Simulation summary

The (10-10) surface of Ni3HgIn2 in P6/mmm was studied in DFT-r2SCAN (remark: on (10−10), C next to Ni, O to In and Ni), where its dissociative adsorption barrier of gas-phase CO2 (r2SCAN) equals 0.99 eV, its E_a(CO2* dissociation, r2SCAN) equals 1.21 eV, its energy of the CO2 dissociation transition state with the r2SCAN functional equals 0.99 eV and its final-state energy for CO2 dissociation onto adjacent sites (r2SCAN) equals 0.18 eV.
Within DFT-r2SCAN, cubic antiperovskite Ni3ZnN(100) surface (remark: on the NiZn side of (100), with the saddle 0.29 eV below the gas) is found to have a dissociative adsorption barrier of gas-phase CO2 (r2SCAN) of 0.00 eV.
antiperovskite Ni3InN(100) surface was studied in DFT-r2SCAN (remark: on the NiIn side of (100), nearest to In and Ni), where its dissociative adsorption barrier of gas-phase CO2 (r2SCAN) equals 0.46 eV.
Within DFT-r2SCAN, monoclinic Li2Pd4GeSi(001) surface in P21/m (remark: on (001), C next to Pd, O to Ge and Li) is found to have a dissociative adsorption barrier of gas-phase CO2 (r2SCAN) of 1.08 eV, an E_a(CO2* dissociation, r2SCAN) of 1.60 eV and an energy of the CO2 dissociation transition state with the r2SCAN functional of 1.08 eV.
Within DFT-r2SCAN, orthorhombic LiCu3(001) surface in Pmmn (remark: on (001), with the saddle 0.09 eV below the gas) is found to have a dissociative adsorption barrier of gas-phase CO2 (r2SCAN) of 0.00 eV.
Within DFT-r2SCAN, orthorhombic Rh4SnBi(120) surface in Pmn21 (remark: on (120), next to Rh) is found to have a dissociative adsorption barrier of gas-phase CO2 (r2SCAN) of 0.48 eV, an E_a(CO2* dissociation, r2SCAN) of 0.90 eV and an energy of the CO2 dissociation transition state with the r2SCAN functional of 0.48 eV.